First-principles data

r2SCAN+U+rVV10 gives NiSO3·6H2O in R3 a zz component of the Ni electric-field-gradient tensor in its principal axis system of -0.063 ×10²¹ V/m², an asymmetry parameter of the electric field gradient at Ni of 0.00, a magnitude of C_Q(Ni) of 0.247 MHz, a frequency of the uppermost Ni NQR line of 0.124 MHz, a zz component of the S electric-field-gradient tensor in its principal axis system of -21.4 ×10²¹ V/m² and an asymmetry parameter of the electric field gradient at S of 0.00.
r2SCAN+rVV10 predicts that NiCsPS4 in I4/mcm has a zz component of the Cs electric-field-gradient tensor in its principal axis system of 6.85 ×10²¹ V/m², an asymmetry parameter of the electric field gradient at Cs of 0.00, a magnitude of C_Q(Cs) of 0.568 MHz, a frequency of the uppermost Cs NQR line of 0.122 MHz, a zz component of the Ni electric-field-gradient tensor in its principal axis system of -19.4 ×10²¹ V/m² and an asymmetry parameter of the electric field gradient at Ni of 0.04.
r2SCAN predicts that Sr2Au6Ga3 in R-3c has a zz component of the Sr electric-field-gradient tensor in its principal axis system of 2.38 ×10²¹ V/m², an asymmetry parameter of the electric field gradient at Sr of 0.00, a magnitude of C_Q(Sr) of 17.5 MHz, a frequency of the uppermost Sr NQR line of 2.92 MHz, a zz component of the Ga electric-field-gradient tensor in its principal axis system of -4.44 ×10²¹ V/m² and an asymmetry parameter of the electric field gradient at Ga of 0.64.
r2SCAN gives Ni4TiAs2 in P42/mnm a zz component of the Ti electric-field-gradient tensor in its principal axis system of -1.34 ×10²¹ V/m², an asymmetry parameter of the electric field gradient at Ti of 0.18, a magnitude of C_Q(Ti) of 8.02 MHz, a frequency of the uppermost Ti NQR line of 1.71 MHz, a zz component of the Ni electric-field-gradient tensor in its principal axis system of -2.31 ×10²¹ V/m² and an asymmetry parameter of the electric field gradient at Ni of 0.65.
r2SCAN+U gives PuMnZn2O6 in C2/c a zz component of the Zn electric-field-gradient tensor in its principal axis system of 1.49 ×10²¹ V/m², an asymmetry parameter of the electric field gradient at Zn of 0.60, a magnitude of C_Q(Zn) of 4.41 MHz, a frequency of the uppermost Zn NQR line of 1.25 MHz, a zz component of the Mn electric-field-gradient tensor in its principal axis system of 4.86 ×10²¹ V/m² and an asymmetry parameter of the electric field gradient at Mn of 0.15.
r2SCAN gives Al9Mg2La in R-3m a zz component of the La electric-field-gradient tensor in its principal axis system of 3.47 ×10²¹ V/m², an asymmetry parameter of the electric field gradient at La of 0.00, a magnitude of C_Q(La) of 17.3 MHz, a frequency of the uppermost La NQR line of 3.71 MHz, a zz component of the Mg electric-field-gradient tensor in its principal axis system of -0.23 ×10²¹ V/m² and an asymmetry parameter of the electric field gradient at Mg of 0.00.
r2SCAN predicts that Ru2NbHf3 in P4/mmm has a zz component of the Nb electric-field-gradient tensor in its principal axis system of 3.64 ×10²¹ V/m², an asymmetry parameter of the electric field gradient at Nb of 0.00, a magnitude of C_Q(Nb) of 28.2 MHz, a frequency of the uppermost Nb NQR line of 4.70 MHz, a zz component of the Ru electric-field-gradient tensor in its principal axis system of -1.22 ×10²¹ V/m² and an asymmetry parameter of the electric field gradient at Ru of 0.00.
r2SCAN gives TlRhC2O6 in R-3 a zz component of the O electric-field-gradient tensor in its principal axis system of 12.4 ×10²¹ V/m², an asymmetry parameter of the electric field gradient at O of 0.94, a magnitude of C_Q(O) of 7.70 MHz and a frequency of the uppermost O NQR line of 2.06 MHz.
r2SCAN predicts that HfRhAl2 in Cmcm has a zz component of the Hf electric-field-gradient tensor in its principal axis system of -20.5 ×10²¹ V/m², an asymmetry parameter of the electric field gradient at Hf of 0.62, a magnitude of C_Q(Hf) of 1670 MHz, a frequency of the uppermost Hf NQR line of 344 MHz, a zz component of the Rh electric-field-gradient tensor in its principal axis system of 5.00 ×10²¹ V/m² and an asymmetry parameter of the electric field gradient at Rh of 0.36.
r2SCAN predicts that Rb2Li2GeO4 in P-1 has a zz component of the Ge electric-field-gradient tensor in its principal axis system of -5.18 ×10²¹ V/m², an asymmetry parameter of the electric field gradient at Ge of 0.93, a magnitude of C_Q(Ge) of 24.5 MHz and a frequency of the uppermost Ge NQR line of 3.79 MHz.
r2SCAN+U predicts that holmium chromate (HoCrO4) in I4122 has a zz component of the Cr electric-field-gradient tensor in its principal axis system of 10.6 ×10²¹ V/m², an asymmetry parameter of the electric field gradient at Cr of 0.31, a magnitude of C_Q(Cr) of 38.6 MHz, a frequency of the uppermost Cr NQR line of 19.6 MHz, a zz component of the O electric-field-gradient tensor in its principal axis system of -4.23 ×10²¹ V/m² and an asymmetry parameter of the electric field gradient at O of 0.98.
r2SCAN predicts that SnZnTl2F6 in R-3 has a zz component of the Sn electric-field-gradient tensor in its principal axis system of 2.25 ×10²¹ V/m², an asymmetry parameter of the electric field gradient at Sn of 0.00, a zz component of the F electric-field-gradient tensor in its principal axis system of 6.29 ×10²¹ V/m² and an asymmetry parameter of the electric field gradient at F of 0.05.
r2SCAN+rVV10 gives VHfSe4 in C2/m a zz component of the Hf electric-field-gradient tensor in its principal axis system of -10.6 ×10²¹ V/m², an asymmetry parameter of the electric field gradient at Hf of 0.74, a magnitude of C_Q(Hf) of 865 MHz, a frequency of the uppermost Hf NQR line of 175 MHz, a zz component of the V electric-field-gradient tensor in its principal axis system of -2.76 ×10²¹ V/m² and an asymmetry parameter of the electric field gradient at V of 0.83.
r2SCAN predicts that ZrFeIr in Imma has a zz component of the Zr electric-field-gradient tensor in its principal axis system of 0.63 ×10²¹ V/m², an asymmetry parameter of the electric field gradient at Zr of 0.79, a magnitude of C_Q(Zr) of 2.69 MHz, a frequency of the uppermost Zr NQR line of 0.736 MHz, a zz component of the Fe electric-field-gradient tensor in its principal axis system of -4.79 ×10²¹ V/m² and an asymmetry parameter of the electric field gradient at Fe of 0.32.
r2SCAN gives CoNi2Se4 in Imma a zz component of the Co electric-field-gradient tensor in its principal axis system of -2.73 ×10²¹ V/m², an asymmetry parameter of the electric field gradient at Co of 0.19, a magnitude of C_Q(Co) of 27.8 MHz and a frequency of the uppermost Co NQR line of 5.93 MHz.
r2SCAN predicts that CaAg4Au in F-43m has a zz component of the Ca electric-field-gradient tensor in its principal axis system of 0.00 ×10²¹ V/m², a zz component of the Ag electric-field-gradient tensor in its principal axis system of -10.8 ×10²¹ V/m², an asymmetry parameter of the electric field gradient at Ag of 0.00 and a zz component of the Au electric-field-gradient tensor in its principal axis system of 0.00 ×10²¹ V/m².